amorphous multicomponent oxide with In, Ga and Zn cations in a mole ratio of 3:2:1, In atom (with a share of the trapped electrons; neighbours O at 2.14, 2.15, 2.18, 2.24 and 2.39 Å; nearest metal In at 3.11 Å; 1.97 Å from the defect) at an O vacancy with one H 2.8 Å away (charge -1; as H on metal; the missing O was bonded to 4 In; the metals nearest to the vacant site are In at 1.7 Å, In at 2.0 Å, In at 2.2 Å, In at 2.4 Å and Ga at 3.4 Å) / HSE06 on r²SCAN geometries (remark: such values missed their lab check, which had only other elements; a learned potential made the glass; it may ionize in a larger cell; metals trap two of the electrons, and in HSE06 such forms are almost never as stable as charge +1; the sign means little, as η is near 1) / nuclear quadrupole interaction constant C_Q(¹¹⁵In) -180 MHz / EFG asymmetry parameter η 0.88
amorphous In-Zn oxide (In:Zn = 5:1), In atom (bonded to 6 O at 2.09 to 2.45 Å), defect-free, quenched sample 3 / DFT (r2SCAN) (remark: such values missed their lab check, which had only other elements; a learned potential made the glass) / nuclear quadrupole interaction constant C_Q(¹¹⁵In) -313 MHz / EFG asymmetry parameter η 0.40
amorphous In-Ga-O with In:Ga = 2:1, In atom (bonded to 5 O; 3.85 Å from the defect) at an O vacancy (charge +2; the missing O was bonded to 2 In and 1 Ga; nearest metals Ga at 2.0 Å, In at 2.2 Å, In at 2.6 Å, In at 3.0 Å and Ga at 3.4 Å) / HSE06 on r²SCAN geometries (remark: such values missed their lab check, which had only other elements; a learned potential made the glass) / nuclear quadrupole interaction constant C_Q(¹¹⁵In) -124 MHz
amorphous In-Zn oxide (In:Zn = 2:1), In atom (bonded to 6 O at 2.11 to 2.40 Å), defect-free, quenched sample 7 / HSE06 on r²SCAN geometries (remark: such values missed their lab check, which had only other elements; a learned potential made the glass) / nuclear quadrupole interaction constant C_Q(¹¹⁵In) -150 MHz